Computed values

Formula	Symmetry	System	Functional	Lowest ω$_{opt}$(Γ) (< 0 if imaginary) [cm^-1]	⟨ε$_{∞}$⟩	Direction-averaged n(0)
Cs3TaO2S2	Imm2	at 1 GPa	DFT (PBEsol)	-76.61	3.351	1.831